DFT results

gaseous Hf(OMe)4(OMe2), name: (dimethyl ether)tetramethoxohafnium by ωB97X-D3(BJ) → charge on the Hf atom from Hirshfeld population analysis (HPA) 0.78 e, lowest Hirshfeld charge on a single methoxo ligand -0.27 e, most positive Hirshfeld fragment charge of a methoxo (OCH₃) ligand -0.22 e, Hirshfeld partial charge on the dimethyl ether ligand 0.21 e